At the DFT-HSE06 level, a Si self-interstitial in 4H-silicon carbide (total magnetic moment 0 μB for q = +4 and 1 μB for q = +3, metastable configuration at q = +3) (remark: one charge is never the lowest (negative U); an unsure charge correction; such energies were too low in their lab check) shows a vertical photoionization energy for electron emission from charge state +3 of 1.63 eV and a classical (Franck-Condon) emission energy for radiative hole capture at charge +3 of 1.51 eV.
At the PBE0-D3(BJ) on r²SCAN+rVV10 geometries level, one Ar atom in amorphous SiO₂ with one OH group per six Si atoms (Si₃₆O₇₅H₆ model) (remark: not checked against measurements; the glass is a bond-switching model) shows a ΔE_sol (free gas → lowest-energy site, negative if exothermic, median over 5 cells) of -0.23 eV.
According to r²SCAN+rVV10, a gain peak (mostly the antisymmetric deformation of CH3 bonded to N; the lower in wavenumber of 2 such) in the infrared difference spectrum (after less before, reacting groups only, field normal to the surface, 20 cm-1 line width) of the step SiMe3(NMe2) → SiMe3* + NMe2* on bare AlN(10-10) (simulation cell of 0.9 nm²) (remark: the product may have lower forms) has a harmonic wavenumber of 1428 cm-1.
At the ωB97M-V//ωB97X-D3(BJ) level, the dissociative attachment process e + RuO₃F → O + RuO₂F⁻ in the gas phase (remark: not checked against measurements; unsure, as CCSD(T) disagrees) shows a thermodynamic threshold energy at 0 K of -0.35 eV.
At the PBE0-D3(BJ) level, gaseous NiCl2(cod) (cod: 1,5-cyclooctadiene) (remark: a ground state's spin is unsure) shows a d_Ni-Cl (central atom-ligand bond) of 2.181 Å, a shortest centre–ligand Ni–C bond length of 2.311 Å, a longest Ni–C distance from central atom to ligand of 2.366 Å, an intrinsic atomic orbital (IAO) charge of the central Ni atom of 1.22 e and a central-atom Ni charge from Bader charge analysis of 1.04 e.
According to r²SCAN + Boltzmann transport with a constant mean free path, YAgSi in P-62m (r2SCAN structure) (remark: not checked against measurements) has a relative resistivity change in a transverse magnetic field (orbital effect, averaged over three axes, B times mean free path of 100 T nm) of 3.2 %, a relative resistivity change in a transverse magnetic field (orbital effect, averaged over three axes, B times mean free path of 1000 T nm) of 110 %, a longitudinal Lorentz-force magnetoresistance Δρ/ρ0 (three-axis mean, B × mean free path = 100 T nm) of 0.91 % and a longitudinal Lorentz-force magnetoresistance Δρ/ρ0 (three-axis mean, B × mean free path = 1000 T nm) of 16 %.
According to ωB97M-V//ωB97X-D3(BJ), gaseous Mo(CO)2(PF3)⁺ (doublet, cation of: dicarbonyl(trifluorophosphine)molybdenum) has an E_elec(S = 3/2) − E_elec(S = 1/2) of 0.18 eV.
At the ωB97M-V//r²SCAN+rVV10 level, Si(OEt)4 adsorbed on Si(100)-(2×1), with one Cl on each dimer atom (coverage 0.85 × 10¹⁴ cm⁻², molecular state) (remark: not checked against measurements) shows an electronic adsorption energy ΔE_ads, exothermic negative of -0.66 eV.
At the transition-state theory on r²SCAN+rVV10 level, the reaction C4H7O* + H2 → butanal + H* at a full inhibitor layer of butanal (bound by butanal → C4H7O* + ½ H2; 4.0 per nm²) on W(110) (clean surface) (1.48 nm² surface unit cell, gas-phase pressure of 10 Pa) (remark: this method missed its lab check on layers' densities and losses) shows an Arrhenius activation energy for product desorption into the gas phase at 250 °C of 2.39 eV, a log10 of the prefactor of desorption of the gaseous product in s⁻¹ at 250 °C of 18.9 and a log10 of the first-order rate constant for desorption of the gaseous product in s⁻¹ at 250 °C of -4.1.
At the DFT-r2SCAN level, H interstitial in amorphous Ga-Zn-O (Ga:Zn = 5:1) (q = +1, O–H group with O–Ga = 1.87, 1.96 Å and H···O = 1.72 Å to the next O) (remark: a learned potential made the glass; this method's wavenumbers just missed their lab check) shows a harmonic vibrational frequency of the O-H stretch of 3291 cm-1, a d(O–H) of 0.984 Å and a q_Bader(H) of 0.62 e.
At the transition-state theory on HSE06-D3(BJ)//r²SCAN+rVV10 level, the reaction O-H* + Mo(NMe2)4 → O-Mo(NMe2)3* + HNMe2 (Mo(NMe2)4 = tetrakis(dimethylamido)molybdenum) at a full inhibitor layer of acetylacetone (enol) (bound by Hacac + OH* → C5H7O2* + H2O; 3.6 per nm²) on amorphous Al₂O₃ surface bearing 7.2 OH groups per nm² (1.11 nm² surface unit cell, gas-phase pressure of 10 Pa) (remark: not checked against measurements; a surface atom is drawn up, over an unknown barrier; an unconfirmed saddle; one patch of a glass that a learned potential made; the slab has a lower form; with estimated vibrations) shows an Arrhenius activation energy of the reaction from the adsorbed state at 250 °C of 3.45 eV, a log10 of the surface reaction rate constant relative to the adsorbed state, k in s⁻¹, T = 250 °C of -23.8, a log10 of the reverse rate constant in s⁻¹ at 250 °C of 2.6 and a log10 of the reactive uptake coefficient at 250 °C of -36.9.
According to r²SCAN on HSE06 geometries, an oxygen divacancy in monoclinic hafnium oxide in P2₁/c (charge +1, spin 1/2, on the O site with 4 Hf at a mean 2.20 Å and the O site with 3 Hf at a mean 2.08 Å, about C1 symmetry, nucleus: Hf with 6 O at 2.03 to 2.22 Å, with the most spin) (remark: hardly checked against measurements for such a metal; the orbital term is left out, and may be large; the isotropic part lacks core polarization) has an A_iso(¹⁷⁷Hf) of 122 MHz and a ¹⁷⁷Hf anisotropic hyperfine parameter b (A∥ = a + 2b) of 10.5 MHz.
According to r²SCAN-D4//ωB97X-D3(BJ), gaseous HfEtCl (name: chloro(ethyl)hafnium) (remark: not checked against measurements) has a negative-ion vertical detachment energy of 0.92 eV.
According to RPBE on r²SCAN geometries, Be solute atom at an Rh lattice site, coherent TB on (111), in Rh (rhodium) in Fm3̄m (remark: not checked against measurements) has a segregation energy at the site closest to the fault plane (negative = bound) of -0.088 eV.
According to r²SCAN on r²SCAN+rVV10 geometries, a surface Ir atom (bonded to H and 9 Ir, and to Si of the adsorbate; 1.1 Å below the adsorbate-free surface's top heavy atom; one of 3 alike) beside reacted trisilylamine (split into H4NSi3 (on Ir and O) and 5 × H (on Ir)) on Ir(111) surface with a 1/4 ML (2×2) oxygen overlayer in fcc hollow sites (adsorbed at an areal density of 0.98/nm²) (remark: other products may be lower) has a ground-state Bader charge of Ir of -0.41 e, a final-state partial charge on Ir from Bader analysis, including the charge of the core hole of -0.53 e and a range of initial-state Ir 4f7/2 core-level shifts among like atoms (max − min) of 0.27 eV.
At the DFT-r2SCAN level, Fe on the Zr site in monoclinic zirconia (lowest-energy configuration for each charge state) (remark: the supercell may bias an open shell's anisotropy; not checked against measurements) shows a minimum eigenvalue of the elastic dipole tensor P(q = -1), electron chemical potential at the VBM (positive for a defect that expands the host) of -7.1 eV, an intermediate principal value of the force dipole tensor (elastic dipole, positive for dilation of the crystal) in the -1 charge state, EF at the valence band top of -2.5 eV and a largest elastic dipole eigenvalue at charge -1, Fermi energy at the valence-band maximum (positive if the lattice expands) of -0.2 eV.
At the LC-ωPBE-D3(BJ)/SMD//B3LYP-D4 with no outer waters level, the aqueous conversion of [MoO2(C2HO4)2(H2O)2] (distorted octahedral, singlet, ligand bound by 2 carboxyl O, protonated at carboxyl O ×2) to [MoO2(C2HO4)2] (octahedral, singlet, ligand bound by 4 carboxyl O, protonated at carboxyl O ×2) (balanced by liquid water; ligand, in any protonation state: oxalate) (remark: not checked against measurements) shows a standard Gibbs energy change at 25 °C of -29.9 kJ/mol.
According to DFT-HSE06, Si on Ga's site next to interstitial O in InGaZnO4 in P2/m (with its cations ordered, in its lowest form at each charge) (remark: not checked against measurements) has a V_rel (q = +1, EF = VBM) of 5.5 Å3, a ΔV_rel (q = +1, EF = EC) of 9.2 Å3, a strain derivative of the defect formation energy, dE_f/dε, for biaxial tension in the (001) plane, q = +1, EF at the VBM of 72 meV/% and a rate of change of formation energy with axial tensile strain, stress applied along [100] only, charge +1, electron chemical potential at the valence band maximum of -18 meV/%.
At the LAK on r²SCAN geometries level, an O atom (bonded to 2 In and 2 Zn at 1.94 to 2.25 Å) in non-crystalline In–Ga–Zn oxide with [In]:[Ga]:[Zn] = 2:1:1 (defect-free, melt-quenched sample 6) (remark: such values missed their lab check; a learned potential made the glass) shows a ¹⁷O quadrupolar coupling constant C_Q of 1.94 MHz.
According to r²SCAN+rVV10, one Sb atom on free-standing pristine monolayer 1T-PtSe2 (where it lands from below) (remark: this method missed its lab check) has a vertical distance from the sheet midplane of 2.44 Å.
According to ωB97M-V//ωB97X-D3(BJ), the gas-phase dissociation Rh(CO)2(NO)⁺ → Rh(CO)2⁺ + NO (remark: not checked against measurements; unsure, as CCSD(T) disagrees; a ground state's spin is unsure) has a dissociation energy at 0 K of 1.33 eV.
At the LAK on r²SCAN geometries level, an O atom (bonded to 4 In; 2.59 Å from the defect) at an O vacancy (charge +2; the missing O was bonded to 4 In; nearest metals In at 2.5 Å, In at 2.6 Å, In at 2.6 Å, In at 2.8 Å and In at 3.3 Å) in amorphous In₂O₃ (remark: such values missed their lab check; a learned potential made the glass) shows a ¹⁷O quadrupolar coupling constant C_Q of 2.32 MHz.
At the r²SCAN+rVV10 level, scandium-doped ZrO₂, antipolar orthorhombic phase (Pbca), 6.25% of cation sites doped, 1.56% of oxygen sites vacant as compensation (+1% biaxial strain relative to the polar phase's (001) plane, lowest-energy orientation for this phase, one Zr₃₀Sc₂O₆₃ SQS cell) (remark: not checked against measurements) shows an energy relative to the polar o-phase (Pca2_1) film of -13.8 meV per formula unit.
At the a collision-limit estimate on ωB97M-V//PBE0-D3(BJ) level, the gas-phase reaction Cr(vtms)(CO)5 → Cr(CO)5 + SiMe3(vinyl) (vtms: vinyltrimethylsilane) (remark: not checked against measurements) shows a log₁₀ of the upper-bound high-pressure-limit rate coefficient in s⁻¹ at 200 °C of 7.6, a log₁₀ of the upper-bound high-pressure-limit rate coefficient in s⁻¹ at 300 °C of 9.7 and a log₁₀ of the upper-bound high-pressure-limit rate coefficient in s⁻¹ at 400 °C of 11.2.
According to RPBE ΔSCF on r²SCAN+rVV10 geometries, a C atom (bonded to 3 H and C; one of 4 alike) of intact adsorbed SiH2(NEt2)2 on clean CoSi₂(111) with the surface stacking sequence Si/Co/Si (adsorbed at an areal density of 0.91/nm²) (remark: its lab check passed, but had no case like this; partly dissociated, with a bond stretched by over 18%; at best metastable, as a reacted form is lower) has a BE(C 1s) relative to the Fermi edge with single-line experimental calibration of 284.54 eV.
At the RPBE//rev-vdW-DF2 level, the dissociation of adsorbed AlClF₂ into adsorbed AlF₂ and Cl on the Al/Co-terminated CoAl(110) surface shows an Ea from the adsorbed reactant of 0.11 eV and a TS energy vs. gas-phase reactant of -1.06 eV.
At the DFT-r2SCAN level, an O vacancy near the interface of amorphous HfO2 on amorphous InGaZnO4 (2.0 Å into the amorphous InGaZnO4 from interface 2, at a site bonded to 2 Ga + 1 In + 1 Zn, Fermi level at the VBM of amorphous InGaZnO4, against O2 molecules) (remark: one site in one model; a nearby site is lower; a lower state of another sort isn't counted; not converged with the cell's size; a lower structure may be missing; not checked against measurements) shows a formation energy (q = +2) of 0.12 eV.
According to HSE06 on r²SCAN geometries, an O atom (bonded to 3 In and 1 Zn; 3.32 Å from the defect) at interstitial H (charge -1; as H on metal; nearest metals Zn at 1.7 Å, Zn at 1.8 Å, In at 2.6 Å, In at 2.9 Å and Ga at 3.0 Å) in non-crystalline In–Ga–Zn oxide with [In]:[Ga]:[Zn] = 5:1:6 (remark: such values missed their lab check; a learned potential made the glass; usually not the lowest form at this charge) has a ¹⁷O quadrupolar coupling constant C_Q of -2.64 MHz.
At the r²SCAN+rVV10//rev-vdW-DF2 level, CH₃NC on the Si-terminated (110) surface of Mo₅Si₃ (remark: the same calculation in rev-vdW-DF2 missed its lab check) shows a formation energy referenced to gas-phase CH₄, NH₃ and H₂ of 2.78 eV.
According to ωB97X-D3(BJ), gaseous Ru(NH2)3⁺ (singlet, cation of: triamidoruthenium) (remark: a ground state's spin is unsure) has a Ru–N distance (center to ligand) of 1.815 Å, a smallest angle between two Ru–N bonds at the same Ru atom of 110 degrees and a θ_max(N–Ru–N) of 114 degrees.
At the DFT-r2SCAN level, an O vacancy with added 2 H near the interface of orthorhombic Hf0.5Zr0.5O2(100) on amorphous SiO2 (0.7 Å into the orthorhombic Hf0.5Zr0.5O2 from interface 1) (remark: one site in one model; the passivant doesn't stay bonded at the defect; its depth differs with its charge; not checked against measurements) shows a binding energy (positive if bound) relative to 2 separate atoms of interstitial H 6.2 Å into the orthorhombic Hf0.5Zr0.5O2 (Fermi level at the VBM of orthorhombic Hf0.5Zr0.5O2) of 0.48 eV.
According to r²SCAN + Landauer transport, interstitial O at the asymmetric 77° grain boundary (9 -5 -4 -3)/(-3 8 -5 -7) in hcp Ru (site ranked 47 of 116 from the most stable by a learned potential, 1.09 solute atoms per nm²) (remark: this method missed its lab check on pure metals' clean boundaries) has an increase in resistance-area product over the clean boundary of 0.087 fΩ m², a specific resistance of 0.791 fΩ m², a 1 − T̄ for electrons incident from the (9 5̄ 4̄ 3̄) grain (T̄ = mean transmission probability) of 54.0 %, a 1 − T̄ for electrons incident from the (3̄ 8 5̄ 7̄) grain (T̄ = mean transmission probability) of 57.4 % and an areal Landauer conductance of 0.7049 ×10¹⁵ S/m².